Calculated properties

extra O atom at an interstitial site near the amorphous Al<sub>2</sub>O<sub>3</sub>/amorphous InGaZnO<sub>4</sub> interface, 1.5 Å into the amorphous InGaZnO4 from interface 2, bonded to 1 In + 2 O at charge +2, bonded to 1 Al + 1 Ga + 1 In + 1 Zn at charge -2; TASK (remark: one site in one model; a metastable level in HSE06; the glass itself may hold the carrier; includes a wider rearrangement of the stack; not converged with the cell's size; its depth differs with its charge; the same calculation in HSE06 missed its lab check); -1/-2 trap level above the valence band edge of amorphous InGaZnO<sub>4</sub>: 0.53 eV
oxygen vacancy with 2 incorporated chlorine atoms near the interface of amorphous SiO<sub>2</sub> on amorphous InGaZnO<sub>4</sub>, d<sub>int</sub> = 1.3 Å (in a-InGaZnO<sub>4</sub>, from interface #1); DFT-r2SCAN (remark: one site in one model; a metastable level in HSE06; the glass itself may hold the carrier; includes a wider rearrangement of the stack; its depth differs with its charge; the same calculation in HSE06 missed its lab check); +2/+1 trap level above the valence band edge of amorphous InGaZnO<sub>4</sub>: 1.12 eV